| Compound | Symmetry | Method | Heat of formation [eV per atom] |
|---|---|---|---|
| BaTeO3 | P21/m | vdW-DF3-opt2 | -2.1 |